Computed values

gas-phase silylation Ni(CH2CHCH2)Cp + SiH4 → Ni(CH2CHCH2)(SiH3) + CpH
functional: transition-state theory with Eckart tunneling on PW6B95-D3(BJ)//ωB97X-D3(BJ)
remark: not checked against measurements; part of the path wasn't followed, so the barrier may be higher
common logarithm of the high-pressure limiting rate coefficient in cm³ molecule⁻¹ s⁻¹ at 100 °C: -30.7
common logarithm of the high-pressure limiting rate coefficient in cm³ molecule⁻¹ s⁻¹ at 200 °C: -26.4
common logarithm of the high-pressure limiting rate coefficient in cm³ molecule⁻¹ s⁻¹ at 300 °C: -24.0
common logarithm of the high-pressure limiting rate coefficient in cm³ molecule⁻¹ s⁻¹ at 400 °C: -22.3

gas-phase abstraction reaction of WOCl₄ with CH₃ to give WOCl₃ and CH₃Cl
functional: transition-state theory with Eckart tunneling on ωB97M-V//ωB97X-D3(BJ)
remark: not checked against measurements; strong spin-orbit coupling is left out
common logarithm of the high-pressure limiting rate coefficient in cm³ molecule⁻¹ s⁻¹ at 100 °C: -14.4
common logarithm of the high-pressure limiting rate coefficient in cm³ molecule⁻¹ s⁻¹ at 200 °C: -13.9
common logarithm of the high-pressure limiting rate coefficient in cm³ molecule⁻¹ s⁻¹ at 300 °C: -13.6
common logarithm of the high-pressure limiting rate coefficient in cm³ molecule⁻¹ s⁻¹ at 400 °C: -13.3

the gas-phase oxidative addition CoCp(CO) + CH3CH2I → Co(C2H5)CpI(CO)
functional: transition-state theory with Eckart tunneling on r²SCAN-D4//ωB97X-D3(BJ)
remark: the same calculation in ωB97M-V missed its lab check on rates; needs a change of spin, so may be far slower; may be far slower at low pressure; backside and radical paths weren't searched
log10 of the high-pressure-limit rate constant (cm³ molecule⁻¹ s⁻¹) for the triplet pathway at 100 °C: -18.5
log10 of the high-pressure-limit rate constant (cm³ molecule⁻¹ s⁻¹) for the triplet pathway at 200 °C: -17.7
log10 of the high-pressure-limit rate constant (cm³ molecule⁻¹ s⁻¹) for the triplet pathway at 300 °C: -17.1
log10 of the high-pressure-limit rate constant (cm³ molecule⁻¹ s⁻¹) for the triplet pathway at 400 °C: -16.7

reaction of RuCl₂(CO)₃ with Si₂H₆ to form Ru(SiH₃)Cl(CO)₃ and SiH₃Cl in the gas phase
functional: transition-state theory with Eckart tunneling on PW6B95-D3(BJ)//ωB97X-D3(BJ)
remark: not checked against measurements; overstated, as the saddle lies below the reactants
common logarithm of the high-pressure limiting rate coefficient in cm³ molecule⁻¹ s⁻¹ at 100 °C: -12.6
common logarithm of the high-pressure limiting rate coefficient in cm³ molecule⁻¹ s⁻¹ at 200 °C: -13.2
common logarithm of the high-pressure limiting rate coefficient in cm³ molecule⁻¹ s⁻¹ at 300 °C: -13.6
common logarithm of the high-pressure limiting rate coefficient in cm³ molecule⁻¹ s⁻¹ at 400 °C: -13.9

the gas-phase oxidative addition Pt(PF3)3 + HCl → PtHCl(PF3)3
functional: transition-state theory with Eckart tunneling on PBE0-D3(BJ)//ωB97X-D3(BJ)
remark: the same calculation in ωB97M-V missed its lab check on rates; may be far slower at low pressure
common logarithm of the high-pressure limiting rate coefficient in cm³ molecule⁻¹ s⁻¹ at 100 °C: -19.7
common logarithm of the high-pressure limiting rate coefficient in cm³ molecule⁻¹ s⁻¹ at 200 °C: -18.4
common logarithm of the high-pressure limiting rate coefficient in cm³ molecule⁻¹ s⁻¹ at 300 °C: -17.5
common logarithm of the high-pressure limiting rate coefficient in cm³ molecule⁻¹ s⁻¹ at 400 °C: -16.9

formation of IrH₂Cl(CO)₃ from IrCl(CO)₃ and H₂ by gas-phase oxidative addition
functional: transition-state theory with Eckart tunneling on PBE0-D3(BJ)//ωB97X-D3(BJ)
remark: the same calculation in ωB97M-V missed its lab check on rates; may be far slower at low pressure
common logarithm of the high-pressure limiting rate coefficient in cm³ molecule⁻¹ s⁻¹ at 100 °C: -18.5
common logarithm of the high-pressure limiting rate coefficient in cm³ molecule⁻¹ s⁻¹ at 200 °C: -17.0
common logarithm of the high-pressure limiting rate coefficient in cm³ molecule⁻¹ s⁻¹ at 300 °C: -16.1
common logarithm of the high-pressure limiting rate coefficient in cm³ molecule⁻¹ s⁻¹ at 400 °C: -15.4

reaction TiBr₄(g) + SiH₃N(CH₃)₂(g) → Ti(N(CH₃)₂)Br₃(g) + SiH₃Br(g) (ligand exchange)
functional: transition-state theory with Eckart tunneling on r²SCAN-D4//ωB97X-D3(BJ)
remark: not checked against measurements
common logarithm of the high-pressure limiting rate coefficient in cm³ molecule⁻¹ s⁻¹ at 100 °C: -23.0
common logarithm of the high-pressure limiting rate coefficient in cm³ molecule⁻¹ s⁻¹ at 200 °C: -21.4
common logarithm of the high-pressure limiting rate coefficient in cm³ molecule⁻¹ s⁻¹ at 300 °C: -20.3
common logarithm of the high-pressure limiting rate coefficient in cm³ molecule⁻¹ s⁻¹ at 400 °C: -19.6

gas-phase abstraction reaction of AlH(CH₃)₂ with OH to give Al(CH₃)₂ and H₂O
functional: transition-state theory with Eckart tunneling on PBE0-D3(BJ)//ωB97X-D3(BJ)
remark: in ωB97M-V at 300 °C it's limited by collisions, so only an upper bound; overstated, as the saddle lies below the reactants
common logarithm of the high-pressure limiting rate coefficient in cm³ molecule⁻¹ s⁻¹ at 100 °C: -9.2
common logarithm of the high-pressure limiting rate coefficient in cm³ molecule⁻¹ s⁻¹ at 200 °C: -9.2
common logarithm of the high-pressure limiting rate coefficient in cm³ molecule⁻¹ s⁻¹ at 300 °C: -9.1
common logarithm of the high-pressure limiting rate coefficient in cm³ molecule⁻¹ s⁻¹ at 400 °C: -9.1

gas-phase reaction HfI4 + B(OH)(OSiH3)2 → Hf(OB(OSiH3)2)I3 + HI, second reactant: a molecular model of boron's hydroxyl; surface modeled: silica
functional: transition-state theory with Eckart tunneling on PW6B95-D3(BJ)//ωB97X-D3(BJ)
remark: not checked against measurements; another of the model's groups binds in the highest saddle, which may lie too low
common logarithm of the high-pressure limiting rate coefficient in cm³ molecule⁻¹ s⁻¹ at 100 °C: -16.3
common logarithm of the high-pressure limiting rate coefficient in cm³ molecule⁻¹ s⁻¹ at 200 °C: -16.2
common logarithm of the high-pressure limiting rate coefficient in cm³ molecule⁻¹ s⁻¹ at 300 °C: -16.1
common logarithm of the high-pressure limiting rate coefficient in cm³ molecule⁻¹ s⁻¹ at 400 °C: -15.9

the gas-phase oxidative addition IrCl(CO)2 + NH3 → IrH(NH2)Cl(CO)2
functional: transition-state theory with Eckart tunneling on ωB97M-V//ωB97X-D3(BJ)
remark: this method missed its lab check on rates; may be far slower at low pressure; the pair may be trapped as a complex
common logarithm of the high-pressure limiting rate coefficient in cm³ molecule⁻¹ s⁻¹ at 100 °C: -16.1
common logarithm of the high-pressure limiting rate coefficient in cm³ molecule⁻¹ s⁻¹ at 200 °C: -15.6
common logarithm of the high-pressure limiting rate coefficient in cm³ molecule⁻¹ s⁻¹ at 300 °C: -15.3
common logarithm of the high-pressure limiting rate coefficient in cm³ molecule⁻¹ s⁻¹ at 400 °C: -15.0

H + Zn(C₂H₅)₂ → H₂ + Zn(C₂H₄)(C₂H₅) (abstraction, gas phase)
functional: transition-state theory with Eckart tunneling on ωB97M-V//ωB97X-D3(BJ)
common logarithm of the high-pressure limiting rate coefficient in cm³ molecule⁻¹ s⁻¹ at 100 °C: -13.9
common logarithm of the high-pressure limiting rate coefficient in cm³ molecule⁻¹ s⁻¹ at 200 °C: -13.2
common logarithm of the high-pressure limiting rate coefficient in cm³ molecule⁻¹ s⁻¹ at 300 °C: -12.7
common logarithm of the high-pressure limiting rate coefficient in cm³ molecule⁻¹ s⁻¹ at 400 °C: -12.3

gas-phase reaction Mo(MeCp)(CO)2(NO) + C6H5OH → Mo(OC6H5)(CO)2(NO) + MeCpH, second reactant: a molecular model of a phenolic hydroxyl; surface modeled: an oxidised carbon mask, or a resist; MeCpH: 1-methylcyclopentadiene
functional: transition-state theory with Eckart tunneling on ωB97M-V//ωB97X-D3(BJ)
remark: not checked against measurements
common logarithm of the high-pressure limiting rate coefficient in cm³ molecule⁻¹ s⁻¹ at 100 °C: -33.0
common logarithm of the high-pressure limiting rate coefficient in cm³ molecule⁻¹ s⁻¹ at 200 °C: -29.4
common logarithm of the high-pressure limiting rate coefficient in cm³ molecule⁻¹ s⁻¹ at 300 °C: -27.0
common logarithm of the high-pressure limiting rate coefficient in cm³ molecule⁻¹ s⁻¹ at 400 °C: -25.3

the gas-phase reaction CH3C(O)OH + Si(O)(OSiH3)3 → CH2C(O)OH + Si(OH)(OSiH3)3, second reactant: a molecular model of a non-bridging oxygen, which is an Si-O radical; surface modeled: silica
functional: transition-state theory with Eckart tunneling on r²SCAN-D4//ωB97X-D3(BJ)
remark: not checked against measurements; overstated, as the saddle lies below the reactants
common logarithm of the high-pressure limiting rate coefficient in cm³ molecule⁻¹ s⁻¹ at 100 °C: -12.9
common logarithm of the high-pressure limiting rate coefficient in cm³ molecule⁻¹ s⁻¹ at 200 °C: -13.7
common logarithm of the high-pressure limiting rate coefficient in cm³ molecule⁻¹ s⁻¹ at 300 °C: -14.2
common logarithm of the high-pressure limiting rate coefficient in cm³ molecule⁻¹ s⁻¹ at 400 °C: -14.4

the gas-phase reaction Hf(CH3O)3Cp + Si(OH)(CH3)(OSiH3)2 → Hf(OSi(CH3)(OSiH3)2)(CH3O)2Cp + CH3OH, second reactant: a molecular model of a silanol beside a methyl; surface modeled: a low-k organosilicate
functional: transition-state theory with Eckart tunneling on PW6B95-D3(BJ)//ωB97X-D3(BJ)
remark: not checked against measurements; overstated, as the saddle lies below the reactants
common logarithm of the high-pressure limiting rate coefficient in cm³ molecule⁻¹ s⁻¹ at 100 °C: -12.9
common logarithm of the high-pressure limiting rate coefficient in cm³ molecule⁻¹ s⁻¹ at 200 °C: -14.1
common logarithm of the high-pressure limiting rate coefficient in cm³ molecule⁻¹ s⁻¹ at 300 °C: -14.9
common logarithm of the high-pressure limiting rate coefficient in cm³ molecule⁻¹ s⁻¹ at 400 °C: -15.4

gas-phase ligand exchange SiH3N(CH3)2 + Al(CH3)3 → SiH3CH3 + Al(N(CH3)2)(CH3)2
functional: transition-state theory with Eckart tunneling on ωB97M-V//ωB97X-D3(BJ)
remark: not checked against measurements; overstated, as the saddle lies below the reactants
common logarithm of the high-pressure limiting rate coefficient in cm³ molecule⁻¹ s⁻¹ at 100 °C: -18.1
common logarithm of the high-pressure limiting rate coefficient in cm³ molecule⁻¹ s⁻¹ at 200 °C: -17.7
common logarithm of the high-pressure limiting rate coefficient in cm³ molecule⁻¹ s⁻¹ at 300 °C: -17.3
common logarithm of the high-pressure limiting rate coefficient in cm³ molecule⁻¹ s⁻¹ at 400 °C: -17.1

addition reaction WOF₄ + SiH₂Cl₂ → W(SiH₂ClO)ClF₄ in the gas phase
functional: transition-state theory with Eckart tunneling on r²SCAN-D4//ωB97X-D3(BJ)
remark: not checked against measurements; may be far slower at low pressure
common logarithm of the high-pressure limiting rate coefficient in cm³ molecule⁻¹ s⁻¹ at 100 °C: -24.5
common logarithm of the high-pressure limiting rate coefficient in cm³ molecule⁻¹ s⁻¹ at 200 °C: -22.5
common logarithm of the high-pressure limiting rate coefficient in cm³ molecule⁻¹ s⁻¹ at 300 °C: -21.1
common logarithm of the high-pressure limiting rate coefficient in cm³ molecule⁻¹ s⁻¹ at 400 °C: -20.1

gas-phase abstraction Cu(iPr-amd) + H → Cu(CH3CH(CH2)NC(CH3)NCH(CH3)CH3) + H2, iPr-amd: N,N'-diisopropylacetamidinate
functional: transition-state theory with Eckart tunneling on PBE0-D3(BJ)//ωB97X-D3(BJ)
remark: not checked against measurements; the pair may be trapped as a complex
common logarithm of the high-pressure limiting rate coefficient in cm³ molecule⁻¹ s⁻¹ at 100 °C: -11.3
common logarithm of the high-pressure limiting rate coefficient in cm³ molecule⁻¹ s⁻¹ at 200 °C: -11.3
common logarithm of the high-pressure limiting rate coefficient in cm³ molecule⁻¹ s⁻¹ at 300 °C: -11.3
common logarithm of the high-pressure limiting rate coefficient in cm³ molecule⁻¹ s⁻¹ at 400 °C: -11.3

formation of CoHCl(CO)₂(NO) from Co(CO)₂(NO) and HCl by gas-phase oxidative addition
functional: transition-state theory with Eckart tunneling on PW6B95-D3(BJ)//ωB97X-D3(BJ)
remark: the same calculation in ωB97M-V missed its lab check on rates; spin-contaminated; may be far slower at low pressure
common logarithm of the high-pressure limiting rate coefficient in cm³ molecule⁻¹ s⁻¹ at 100 °C: -16.7
common logarithm of the high-pressure limiting rate coefficient in cm³ molecule⁻¹ s⁻¹ at 200 °C: -16.0
common logarithm of the high-pressure limiting rate coefficient in cm³ molecule⁻¹ s⁻¹ at 300 °C: -15.5
common logarithm of the high-pressure limiting rate coefficient in cm³ molecule⁻¹ s⁻¹ at 400 °C: -15.1

reaction of SiHCl₃ with (CH₃)₂NNH₂ to form SiCl₃NHN(CH₃)₂ and H₂ in the gas phase
functional: transition-state theory with Eckart tunneling on ωB97M-V//ωB97X-D3(BJ)
remark: this method missed its lab check on rates
common logarithm of the high-pressure limiting rate coefficient in cm³ molecule⁻¹ s⁻¹ at 100 °C: -35.4
common logarithm of the high-pressure limiting rate coefficient in cm³ molecule⁻¹ s⁻¹ at 200 °C: -31.4
common logarithm of the high-pressure limiting rate coefficient in cm³ molecule⁻¹ s⁻¹ at 300 °C: -28.7
common logarithm of the high-pressure limiting rate coefficient in cm³ molecule⁻¹ s⁻¹ at 400 °C: -26.7

gas-phase reaction Ru(C2H5)Cp(CO)2 + cyclo[OSiH2OSiH2OSiH2OSiH2] → Ru(OSiH2OSiH2OSiH2OSiH2CH2CH3)Cp(CO)2, second reactant: a molecular model of a siloxane ring of four Si; surface modeled: silica
functional: transition-state theory with Eckart tunneling on ωB97M-V//ωB97X-D3(BJ)
remark: not checked against measurements; part of the path wasn't followed, so the barrier may be higher
common logarithm of the high-pressure limiting rate coefficient in cm³ molecule⁻¹ s⁻¹ at 100 °C: -49.1
common logarithm of the high-pressure limiting rate coefficient in cm³ molecule⁻¹ s⁻¹ at 200 °C: -42.2
common logarithm of the high-pressure limiting rate coefficient in cm³ molecule⁻¹ s⁻¹ at 300 °C: -37.7
common logarithm of the high-pressure limiting rate coefficient in cm³ molecule⁻¹ s⁻¹ at 400 °C: -34.5

homogeneous gas reaction of Ru(C₆H₆) with N₂O yielding RuO(C₆H₆) and N₂ by transfer of an oxygen atom
functional: transition-state theory with Eckart tunneling on PBE0-D3(BJ)//ωB97X-D3(BJ) (ωB97X-V for some structures)
remark: the same calculation in ωB97M-V missed its lab check on rates; needs a change of spin, so may be far slower; overstated, as the saddle lies below the reactants; a path in another spin may be far faster
log10 of the high-pressure-limit rate constant (cm³ molecule⁻¹ s⁻¹) for the singlet pathway at 100 °C: -12.6
log10 of the high-pressure-limit rate constant (cm³ molecule⁻¹ s⁻¹) for the singlet pathway at 200 °C: -12.9
log10 of the high-pressure-limit rate constant (cm³ molecule⁻¹ s⁻¹) for the singlet pathway at 300 °C: -13.1
log10 of the high-pressure-limit rate constant (cm³ molecule⁻¹ s⁻¹) for the singlet pathway at 400 °C: -13.2

H + SiH₂I₂ → H₂ + SiHI₂ (abstraction, gas phase)
functional: transition-state theory with Eckart tunneling on PW6B95-D3(BJ)//ωB97X-D3(BJ)
common logarithm of the high-pressure limiting rate coefficient in cm³ molecule⁻¹ s⁻¹ at 100 °C: -10.6
common logarithm of the high-pressure limiting rate coefficient in cm³ molecule⁻¹ s⁻¹ at 200 °C: -10.5
common logarithm of the high-pressure limiting rate coefficient in cm³ molecule⁻¹ s⁻¹ at 300 °C: -10.3
common logarithm of the high-pressure limiting rate coefficient in cm³ molecule⁻¹ s⁻¹ at 400 °C: -10.2

gas-phase protolysis Ni(CH2CHCH2)Cp + HCl → NiCpCl + CH3CHCH2
functional: transition-state theory with Eckart tunneling on PBE0-D3(BJ)//ωB97X-D3(BJ)
remark: the same calculation in ωB97M-V missed its lab check on rates; needs a change of spin, so may be far slower
log10 of the high-pressure-limit rate constant (cm³ molecule⁻¹ s⁻¹) for the triplet pathway at 100 °C: -20.6
log10 of the high-pressure-limit rate constant (cm³ molecule⁻¹ s⁻¹) for the triplet pathway at 200 °C: -18.7
log10 of the high-pressure-limit rate constant (cm³ molecule⁻¹ s⁻¹) for the triplet pathway at 300 °C: -17.4
log10 of the high-pressure-limit rate constant (cm³ molecule⁻¹ s⁻¹) for the triplet pathway at 400 °C: -16.5

addition reaction WO₂Cl₂ + CH₄ → W(CH₃O)(OH)Cl₂ in the gas phase
functional: transition-state theory with Eckart tunneling on r²SCAN-D4//ωB97X-D3(BJ)
remark: not checked against measurements; needs a change of spin, so may be far slower; may be far slower at low pressure; a path in another spin may be far faster; strong spin-orbit coupling is left out
log10 of the high-pressure-limit rate constant (cm³ molecule⁻¹ s⁻¹) for the singlet pathway at 100 °C: -64.3
log10 of the high-pressure-limit rate constant (cm³ molecule⁻¹ s⁻¹) for the singlet pathway at 200 °C: -53.4
log10 of the high-pressure-limit rate constant (cm³ molecule⁻¹ s⁻¹) for the singlet pathway at 300 °C: -46.3
log10 of the high-pressure-limit rate constant (cm³ molecule⁻¹ s⁻¹) for the singlet pathway at 400 °C: -41.2